First-principles data

Na2AuO [Pnnm]
functional: r²SCAN
cell volume per atom: 17.1 Å³/atom

CeNi2Bi2 [C2/m, No. 12]
functional: PBE
cell volume per atom: 22.1 Å³/atom

Na2Ta3Se9 [Amm2, No. 38]
functional: r²SCAN
cell volume per atom: 25.3 Å³/atom

Ba2Ce2O5 [Pbam, No. 55]
functional: r2SCAN+U
cell volume per atom: 19.8 Å³/atom

TlCdClF2 [P4mm, No. 99]
functional: rev-vdW-DF2
cell volume per atom: 22.7 Å³/atom

Cs9Mn5F24 [P4/mmm, No. 123]
functional: r2SCAN+U
cell volume per atom: 19.4 Å³/atom

Sr2MnRuO6 [P4/m]
functional: r²SCAN
cell volume per atom: 11.7 Å³/atom

W3O4Cl8 [P2, No. 3]
functional: r2SCAN+rVV10
cell volume per atom: 21.9 Å³/atom

TiAs2S5 [C2, No. 5]
functional: r2SCAN+rVV10
cell volume per atom: 21.6 Å³/atom

Cs2AsCl5 [Cmcm, No. 63]
functional: r2SCAN+rVV10
cell volume per atom: 34.0 Å³/atom

Ce2Ru2In [P4/mbm, No. 127], NM calculation
functional: r²SCAN
cell volume per atom: 21.0 Å³/atom

Rb2PtO2 [Immm, No. 71]
functional: HSE06
cell volume per atom: 18.3 Å³/atom

LiFeScS3 [P6_322, No. 182]
functional: r²SCAN
cell volume per atom: 17.0 Å³/atom

Sr3Fe2O5(OH)2 [Cmmm, No. 65]
functional: r2SCAN+rVV10
cell volume per atom: 12.4 Å³/atom

BaCd2Sb2 [P-3m1]
functional: r²SCAN
cell volume per atom: 32.8 Å³/atom

AgMn2FeS4 [I-42m, No. 121]
functional: r²SCAN
cell volume per atom: 21.0 Å³/atom